Simulation summary

the reaction cyclo[C(CHC)CHCCHCHCH]* + O* → cyclo[C(CHC)CCCHCHCH]* + OH* on Ru(0001) by r2SCAN+rVV10//rev-vdW-DF2 (remark: the same calculation in rev-vdW-DF2 missed its lab check; a much lower path may exist) => activation barrier from the separately adsorbed reactants 2.32 eV
Mo(CH$_{2}$CHCH$_{2}$)* + O* → Mo(CH$_{2}$CCH$_{2}$)* + OH* on Mo(111) by optB88-vdW//rev-vdW-DF2 (remark: the same calculation in rev-vdW-DF2 missed its lab check) => activation barrier from the separately adsorbed reactants 1.32 eV
the reaction CH2C(CH)O* + O* → CH2C(C)O* + OH* on Rh(111) by r2SCAN+rVV10//rev-vdW-DF2 (remark: the same calculation in rev-vdW-DF2 missed its lab check; the slab's lower magnetic state isn't used) => activation barrier from the separately adsorbed reactants 1.39 eV